Computed values

Task: estimate the optB88-vdW//r2SCAN+rVV10 result for the reaction [C4H9S]* + Ru(EtCp)2 → EtCp* + [C4H9S]Ru(EtCp) (Ru(EtCp)2 = bis(ethylcyclopentadienyl)ruthenium) at a full inhibitor layer of butanethiol (bound by BuSH → C4H9S* + ½ H2; 5.3 per nm²), less one molecule per cell, on tungsten (110) surface with an ordered (2×1) oxygen adlayer in three-fold hollows at half-monolayer coverage (1.70 nm² cell) (remark: not checked against measurements; a lower path may exist; from a constrained structure, not a true saddle; the reference layer relaxed to a lower form).
Answer: TS energy relative to separated reactants 3.93 eV and energy barrier with respect to the adsorbed state 4.85 eV

Task: estimate the HSE06-D3(BJ)//r2SCAN+rVV10 result for the reaction O-H* + ZrCl4 → O-ZrCl3* + HCl at a full inhibitor layer of aniline (bound by aniline + OH* → C6H6N* + H2O; 4.2 per nm²) on amorphous HfO2 surface bearing 6.7 OH groups per nm² (1.19 nm² cell) (remark: not checked against measurements; one patch of a glass that a learned potential made).
Answer: TS energy relative to separated reactants 0.51 eV, energy barrier with respect to the adsorbed state 1.23 eV, TS energy on the inhibited surface relative to that on the uninhibited surface, each at its best site 2.37 eV, ΔE, separated reactants → adsorbed products -0.80 eV and reaction energy between isolated reactants and isolated products -0.51 eV

Q: What does rev-vdW-DF2//r2SCAN+rVV10 give for the reaction Ru(tmm)(CO)3 → Ru(tmm)(CO)2* + CO* (Ru(tmm)(CO)3 = tricarbonyl(trimethylenemethane)ruthenium) at a full inhibitor layer of benzenethiol (bound by PhSH → C6H5S* + ½ H2; 1.9 per nm²), less one molecule per cell, on bare Ru(0001) (1.57 nm² cell) (remark: not checked against measurements; an unconfirmed saddle; the inhibitors move aside, over an unknown barrier)?
A: The TS energy relative to separated reactants is -3.12 eV, the energy barrier with respect to the adsorbed state is 0.02 eV and the TS energy on the inhibited surface relative to that on the uninhibited surface, each at its best site is 0.22 eV.

Task: estimate the rev-vdW-DF2//r2SCAN+rVV10 result for the reaction [C3H3N2]* + Ru(EtCp)2 → EtCp* + [C3H3N2]Ru(EtCp)* (Ru(EtCp)2 = bis(ethylcyclopentadienyl)ruthenium) at a full inhibitor layer of imidazole (bound by imidazole → C3H3N2* + ½ H2; 3.9 per nm²) on bare TiN(100) (1.78 nm² cell) (remark: not checked against measurements; from a constrained structure, not a true saddle; other bonds change too).
Answer: TS energy relative to separated reactants 0.95 eV and energy barrier with respect to the adsorbed state 1.78 eV

Q: What does r2SCAN+rVV10 give for the reaction SiH2(NEt2)2 → C8H21N2Si* + H* (by C-H scission; SiH2(NEt2)2 = bis(diethylamino)silane) at a full inhibitor layer of aniline (bound by aniline → C6H6N* + ½ H2; 5.4 per nm²), less one molecule per cell, on clean (111) facet of Cu (1.48 nm² cell) (remark: not checked against measurements)?
A: The TS energy relative to separated reactants is 1.60 eV, the energy barrier with respect to the adsorbed state is 2.18 eV, the TS energy on the inhibited surface relative to that on the uninhibited surface, each at its best site is 2.35 eV and the ΔE, separated reactants → adsorbed products is 1.11 eV.

Q: What does HSE06-D3(BJ)//r2SCAN+rVV10 give for the reaction O-H* + MoO2Cl2 → O-MoO2Cl* + HCl at a full inhibitor layer of phenylphosphonic acid (bound by PhPO3H2 + OH* → PC6H6O3* + H2O; 3.4 per nm²), less one molecule per cell, on amorphous SiO2 with 4.1 OH per nm² (1.45 nm² cell) (remark: not checked against measurements; one patch of a glass that a learned potential made; the slab has a lower form)?
A: The TS energy relative to separated reactants is 0.02 eV, the energy barrier with respect to the adsorbed state is 1.56 eV, the ΔE, separated reactants → adsorbed products is -0.01 eV and the reaction energy between isolated reactants and isolated products is -0.04 eV.